crystal  space group  system  functional  remark  E_form [eV]
GdPd2O4  I41/a  neutral C in an interstitial position, relative to the pure elements, supercell of 28 atoms  DFT-PBEsol  -  1.94
Ba3SrFe2O9  P-3m1  neutral O-site vacancy (6-fold site), relative to the pure elements, supercell of 45 atoms  hybrid DFT (HSE06)  not the ground state; doubtful: it includes the strain energy of another functional's geometry  -0.53
In5AlNP5  Cm  neutral P vacancy (site 3 of 5), 24-atom cell, from the pure elements  hybrid DFT (HSE06)  doubtful: it includes the strain energy of another functional's geometry  2.75
Fe3IrSi4  R3  neutral Fe-on-Ir antisite, 32-atom cell, from the pure elements  DFT-PBEsol  -  -0.04